First-principles data

An O atom (bonded to 1 In and 3 Zn; 3.42 Å from the defect) at an O vacancy (charge 0; the missing O was bonded to 1 In and 2 Zn; nearest metals Zn at 1.7 Å, In at 1.8 Å, Zn at 2.3 Å, Zn at 3.4 Å and Zn at 3.5 Å) in a-In-Zn-O (cation ratio In:Zn = 1:1) was studied in DFT (r2SCAN) (remark: not checked against measurements; a learned potential made the glass; the structure isn't a minimum in HSE06; with the core hole its sign may differ), where its initial-state O 1s core-level binding energy shift relative to the O average in the defect-free film equals -0.16 eV and its O 1s BE shift (initial state only, same atom, defective minus pristine) equals -0.16 eV.
An O atom (bonded to 1 In and 3 Zn; 2.91 Å from the defect) at an O vacancy holding one H (charge -1; as H on metal; the missing O was bonded to 1 Ga and 2 Zn; nearest metals Zn at 1.2 Å, Zn at 1.8 Å, Ga at 1.9 Å, Zn at 3.3 Å and Ga at 3.8 Å) in InGaZnO$_4$ in a low-density amorphous state at 5.53 g/cm³ was studied in DFT (r2SCAN) (remark: not checked against measurements; a learned potential made the glass; it may ionize in a larger cell; metals trap two of the electrons, and in HSE06 such forms are almost never as stable as charge +1; without the cell's charged background, about 0.2 eV higher per unit of positive charge; with the core hole its sign may differ), where its initial-state O 1s core-level binding energy shift relative to the O average in the defect-free film equals -0.17 eV and its O 1s BE shift (initial state only, same atom, defective minus pristine) equals -0.29 eV.
Within DFT (r2SCAN), an O atom (neighbours Ga at 1.87 Å (which has 4 O), Ga at 1.89 Å (4 O), Ga at 1.93 Å (4 O); 1.67 Å from the defect) at an O vacancy (charge +2; the missing O was bonded to 1 In and 2 Ga; nearest metals Ga at 2.0 Å, Ga at 2.1 Å, In at 2.2 Å, Ga at 3.3 Å and Ga at 3.5 Å) in a-In-Ga-O (cation ratio In:Ga = 1:2) (remark: not checked against measurements; a learned potential made the glass; without the cell's charged background, about 0.2 eV higher per unit of positive charge; with the core hole its sign may differ) is found to have an initial-state O 1s core-level binding energy shift relative to the O average in the defect-free film of 1.06 eV and an O 1s BE shift (initial state only, same atom, defective minus pristine) of 1.33 eV.
Within DFT (r2SCAN), an O atom (bonded to 2 In and 2 Ga; 3.27 Å from the defect) at an O vacancy (charge +2; the missing O was bonded to 1 In and 2 Ga; nearest metals Ga at 2.3 Å, Ga at 2.4 Å, In at 2.6 Å, Zn at 2.8 Å and Ga at 3.1 Å) in amorphous In-Ga-Zn oxide (In:Ga:Zn = 2:3:1) (remark: not checked against measurements; a learned potential made the glass; includes a lasting rearrangement of the glass; without the cell's charged background, about 0.2 eV higher per unit of positive charge; with the core hole its sign may differ) is found to have an initial-state O 1s core-level binding energy shift relative to the O average in the defect-free film of 0.14 eV and an O 1s BE shift (initial state only, same atom, defective minus pristine) of 0.06 eV.
An O atom (bonded to 4 In; to 5 In without the defect; 2.81 Å from the defect) at an O vacancy (charge +2; the missing O was bonded to 3 In and 2 Zn; nearest metals In at 2.3 Å, Zn at 2.5 Å, In at 2.5 Å, Zn at 2.5 Å and In at 2.6 Å) in amorphous indium gallium zinc oxide with an atomic ratio of In:Ga:Zn = 4:1:1 was studied in DFT (r2SCAN) (remark: not checked against measurements; a learned potential made the glass; includes a lasting rearrangement of the glass; without the cell's charged background, about 0.2 eV higher per unit of positive charge; with the core hole its sign may differ), where its initial-state O 1s core-level binding energy shift relative to the O average in the defect-free film equals 0.44 eV and its O 1s BE shift (initial state only, same atom, defective minus pristine) equals 0.30 eV.
An O atom (bonded to 3 In; 2.82 Å from the defect) at an O vacancy holding two H (charge +2; as one H on metal and a hydroxyl; the missing O was bonded to 2 In and 2 Zn; nearest metals Zn at 2.2 Å, In at 2.2 Å, Zn at 2.3 Å, In at 2.6 Å and In at 2.9 Å) in a-In-Zn-O (cation ratio In:Zn = 2:1) was studied in DFT (r2SCAN) (remark: not checked against measurements; a learned potential made the glass; includes a lasting rearrangement of the glass; without the cell's charged background, about 0.2 eV higher per unit of positive charge; with the core hole its sign may differ), where its initial-state O 1s core-level binding energy shift relative to the O average in the defect-free film equals -0.01 eV and its O 1s BE shift (initial state only, same atom, defective minus pristine) equals 0.22 eV.
An O atom (bonded to 1 In, 1 Ga and 2 Zn; 3.59 Å from the defect) at an O vacancy (charge 0; the missing O was bonded to 2 Ga and 2 Zn; nearest metals Zn at 1.5 Å, Ga at 1.5 Å, Zn at 2.3 Å, Ga at 2.3 Å and Ga at 3.5 Å) in amorphous indium gallium zinc oxide with an atomic ratio of In:Ga:Zn = 1:3:2 was studied in DFT (r2SCAN) (remark: not checked against measurements; a learned potential made the glass; with the core hole its sign may differ), where its initial-state O 1s core-level binding energy shift relative to the O average in the defect-free film equals -0.17 eV and its O 1s BE shift (initial state only, same atom, defective minus pristine) equals 0.18 eV.
An O atom (bonded to 1 In, 1 Ga and 2 Zn; 2.71 Å from the defect) at interstitial H (charge -1; as H on metal; nearest metals Zn at 1.7 Å, Ga at 1.9 Å, Ga at 2.8 Å, In at 2.8 Å and Zn at 2.9 Å) in amorphous In-Ga-Zn oxide (In:Ga:Zn = 1:3:6) was studied in DFT (r2SCAN) (remark: not checked against measurements; a learned potential made the glass; usually not the lowest form at this charge; without the cell's charged background, about 0.2 eV higher per unit of positive charge; with the core hole its sign may differ), where its initial-state O 1s core-level binding energy shift relative to the O average in the defect-free film equals 0.28 eV and its O 1s BE shift (initial state only, same atom, defective minus pristine) equals 0.14 eV.
Within DFT (r2SCAN), an O atom (neighbours In at 2.08 Å (which has 5 O), In at 2.13 Å (5 O), In at 2.15 Å (6 O), In at 2.46 Å (6 O); 3.92 Å from the defect) at interstitial H (charge -1; as H on metal; nearest metals In at 2.1 Å, In at 2.2 Å, In at 2.4 Å, In at 2.5 Å and In at 3.2 Å) in In$_2$O$_3$ with an amorphous structure (remark: not checked against measurements; a learned potential made the glass; usually not the lowest form at this charge; includes a lasting rearrangement of the glass; without the cell's charged background, about 0.2 eV higher per unit of positive charge; with the core hole its sign may differ) is found to have an initial-state O 1s core-level binding energy shift relative to the O average in the defect-free film of -0.24 eV and an O 1s BE shift (initial state only, same atom, defective minus pristine) of -0.47 eV.
An O atom (bonded to 2 Ga and 1 Zn; 3.43 Å from the defect) at an O vacancy (charge +2; the missing O was bonded to 3 Ga; nearest metals Ga at 2.3 Å, Ga at 2.3 Å, Ga at 2.9 Å, Ga at 3.0 Å and Zn at 3.3 Å) in amorphous Ga-Zn oxide (Ga:Zn = 5:1) was studied in DFT (r2SCAN) (remark: not checked against measurements; a learned potential made the glass; includes a lasting rearrangement of the glass; without the cell's charged background, about 0.2 eV higher per unit of positive charge; with the core hole its sign may differ), where its initial-state O 1s core-level binding energy shift relative to the O average in the defect-free film equals -0.11 eV and its O 1s BE shift (initial state only, same atom, defective minus pristine) equals 0.08 eV.
An O atom (neighbours Zn at 1.92 Å (which has 4 O), Zn at 1.94 Å (4 O), In at 2.08 Å (5 O), Zn at 2.08 Å (4 O); 2.96 Å from the defect) at an O vacancy holding one H (charge +1; as H on metal; the missing O was bonded to 1 In and 3 Zn; nearest metals Zn at 1.8 Å, In at 2.1 Å, Zn at 2.5 Å, Zn at 2.6 Å and Zn at 2.9 Å) in a-In-Zn-O (cation ratio In:Zn = 1:3) was studied in DFT (r2SCAN) (remark: not checked against measurements; a learned potential made the glass; without the cell's charged background, about 0.2 eV higher per unit of positive charge; with the core hole its sign may differ), where its initial-state O 1s core-level binding energy shift relative to the O average in the defect-free film equals 0.44 eV and its O 1s BE shift (initial state only, same atom, defective minus pristine) equals 0.30 eV.
Within DFT (r2SCAN), an O atom (bonded to 3 Ga; 3.39 Å from the defect) at interstitial H (charge -1; as H on metal; nearest metals Ga at 1.5 Å, Ga at 2.6 Å, Ga at 2.8 Å, Ga at 3.1 Å and Zn at 3.1 Å) in amorphous Ga-Zn oxide (Ga:Zn = 2:1) (remark: not checked against measurements; a learned potential made the glass; usually not the lowest form at this charge; includes a lasting rearrangement of the glass; without the cell's charged background, about 0.2 eV higher per unit of positive charge; with the core hole its sign may differ) is found to have an initial-state O 1s core-level binding energy shift relative to the O average in the defect-free film of -0.11 eV and an O 1s BE shift (initial state only, same atom, defective minus pristine) of -0.47 eV.
Within DFT (r2SCAN), an O atom (bonded to 1 In, 1 Ga and 1 Zn; 2.75 Å from the defect) at an O vacancy (charge +2; the missing O was bonded to 1 Ga and 3 Zn; nearest metals Zn at 2.2 Å, Zn at 2.3 Å, Zn at 2.3 Å, Ga at 2.7 Å and Zn at 3.2 Å) in amorphous indium gallium zinc oxide with an atomic ratio of In:Ga:Zn = 1:1:2 (remark: not checked against measurements; a learned potential made the glass; without the cell's charged background, about 0.2 eV higher per unit of positive charge; with the core hole its sign may differ) is found to have an initial-state O 1s core-level binding energy shift relative to the O average in the defect-free film of 0.05 eV and an O 1s BE shift (initial state only, same atom, defective minus pristine) of 0.43 eV.
Within DFT (r2SCAN), an O atom (neighbours Zn at 1.96 Å (which has 4 O), Zn at 1.97 Å (4 O), Zn at 2.04 Å (4 O), Zn at 2.05 Å (4 O)) in a-Ga-Zn-O (cation ratio Ga:Zn = 1:5) (no defects, quench #6) (remark: not checked against measurements; a learned potential made the glass) is found to have an initial-state O 1s core-level binding energy shift relative to the O average in the defect-free film of 0.54 eV.
Within DFT (r2SCAN), an O atom (bonded to 4 Zn; 3.05 Å from the defect) at an O vacancy holding one H (charge +1; as H on metal; the missing O was bonded to 4 Zn; nearest metals Zn at 1.9 Å, Zn at 1.9 Å, Zn at 2.1 Å, Zn at 2.6 Å and Zn at 3.2 Å) in a-In-Zn-O (cation ratio In:Zn = 1:5) (remark: not checked against measurements; a learned potential made the glass; without the cell's charged background, about 0.2 eV higher per unit of positive charge; with the core hole its sign may differ) is found to have an initial-state O 1s core-level binding energy shift relative to the O average in the defect-free film of 0.43 eV and an O 1s BE shift (initial state only, same atom, defective minus pristine) of 0.12 eV.
Within DFT (r2SCAN), an O atom (bonded to 2 Ga and 2 Zn; to 2 Ga and 1 Zn without the defect; 2.58 Å from the defect) at an O vacancy holding two H (charge +2; as one H on metal and a hydroxyl; the missing O was bonded to 2 Ga and 1 Zn; nearest metals Ga at 1.7 Å, Zn at 2.1 Å, Ga at 2.9 Å, Ga at 3.1 Å and Zn at 3.3 Å) in amorphous In-Ga-Zn oxide (In:Ga:Zn = 1:2:1) (remark: not checked against measurements; a learned potential made the glass; includes a lasting rearrangement of the glass; without the cell's charged background, about 0.2 eV higher per unit of positive charge; with the core hole its sign may differ) is found to have an initial-state O 1s core-level binding energy shift relative to the O average in the defect-free film of 1.08 eV and an O 1s BE shift (initial state only, same atom, defective minus pristine) of 1.20 eV.